When the hexagonal Mo3BaTe3(0001) surface (P6_3/m, hexagonal) (6.8 Å slab) is calculated with r2SCAN, the mean distance to the nearest neighbour is 2.788 Å, the distance between the film's outermost nuclei is 4.874 Å and the shortest distance between two atoms is 2.427 Å.

We ran PBEsol on a (110)-oriented film of GaCuLaCa (ca. 10 Å thick, outermost calcium exchanged for magnesium) and found that its mean distance to the nearest neighbour is 2.833 Å, its height between the outermost atoms is 7.620 Å and its distance from a replaced site to the nearest atom of the rest of the film is 2.715 Å.

We ran r2SCAN on the tetragonal Zn5Hf4Ca(101) surface (P4/mmm, tetragonal) (13.0 Å slab) and found that its mean distance to the nearest neighbour is 2.819 Å, its distance between the film's outermost nuclei is 12.40 Å and its shortest distance between two atoms is 2.715 Å.

We ran HSE06 on the tetragonal YLiS2(001) surface (I4_1/amd, tetragonal) (11.0 Å slab) and found that its mean distance to the nearest neighbour is 2.628 Å, its distance between the film's outermost nuclei is 8.773 Å and its shortest distance between two atoms is 2.534 Å.

When the (100) surface of Au9Sn (C2/m) (9.3 Å film) is calculated with PBEsol, the mean distance to the nearest neighbour is 2.771 Å, the distance between the film's outermost nuclei is 7.938 Å and the shortest distance between two atoms is 2.727 Å.

We ran r2SCAN on the (010) surface of Pb2HgO2Cl2 (C2/m) (5.8 Å film) and found that its mean distance to the nearest neighbour is 2.352 Å, its distance between the film's outermost nuclei is 4.132 Å and its shortest distance between two atoms is 1.999 Å.

When the tetragonal CuAu2Ta(110) surface (P4/mmm, tetragonal) (6.2 Å slab) is calculated with r2SCAN, the mean distance to the nearest neighbour is 2.686 Å, the distance between the film's outermost nuclei is 4.191 Å and the shortest distance between two atoms is 2.627 Å.

We ran PBEsol on the tetragonal Zr2Hf3CN4(110) surface (I4mm, tetragonal) (9.1 Å slab) and found that its mean distance to the nearest neighbour is 2.169 Å, its distance between the film's outermost nuclei is 7.065 Å and its shortest distance between two atoms is 2.062 Å.

When the tetragonal La2SrS2F4(100) surface (I4/mmm, tetragonal) (6.0 Å slab) is calculated with HSE06, the mean distance to the nearest neighbour is 2.475 Å, the distance between the film's outermost nuclei is 5.873 Å and the shortest distance between two atoms is 2.404 Å.

We ran r2SCAN on the hexagonal Ga2Ni3Sc(10-10) surface (P6_3/mmc, hexagonal) (7.0 Å slab) and found that its mean distance to the nearest neighbour is 2.427 Å, its distance between the film's outermost nuclei is 5.818 Å and its shortest distance between two atoms is 2.365 Å.

We ran r²SCAN+rVV10 on a freestanding sheet of monoclinic Sn2MoHfSe8 (C2/m, monoclinic) (2 monolayers) (remark: not the ground state) and found that its mean distance to the nearest neighbour is 2.620 Å, its height between the outermost atoms is 9.255 Å and its mean spacing of the layers is 6.069 Å.

We ran r2SCAN on the orthorhombic MoCrAs2(010) surface (Pmc2_1, orthorhombic) (12.5 Å slab) and found that its mean distance to the nearest neighbour is 2.436 Å, its distance between the film's outermost nuclei is 11.21 Å and its shortest distance between two atoms is 2.393 Å.

We ran r2SCAN on the tetragonal Ir3Si(101) surface (I4/mcm, tetragonal) (8.7 Å slab) and found that its mean distance to the nearest neighbour is 2.415 Å, its distance between the film's outermost nuclei is 6.862 Å and its shortest distance between two atoms is 2.382 Å.

When a (110)-oriented film of NbTi (ca. 14 Å thick, outermost niobium exchanged for tantalum) is calculated with PBEsol, the mean distance to the nearest neighbour is 2.722 Å, the height between the outermost atoms is 11.38 Å and the distance from a replaced site to the nearest atom of the rest of the film is 2.697 Å.

When the (001) surface of LiTiSi2O6 (C2/c) (9.9 Å film) is calculated with r2SCAN, the mean distance to the nearest neighbour is 1.684 Å, the distance between the film's outermost nuclei is 8.906 Å and the shortest distance between two atoms is 1.552 Å.

When the (100) surface of SnHg3Se4 (I-42m) (9.4 Å film) is calculated with r2SCAN, the mean distance to the nearest neighbour is 2.552 Å, the distance between the film's outermost nuclei is 9.181 Å and the shortest distance between two atoms is 2.459 Å.